Compound; Space group; System; Method; Remark; Result
Ti₂NbC₂N; I4mm; -; r²SCAN+SOC; -; density of states within about 0.4 eV of the Fermi level 0.324 states/eV per atom
SrCaAuAg; F-43m; (110) surface, 7.9 Å film; WC; doubtful: it includes the strain energy of another functional's geometry; surface energy 0.61 J/m²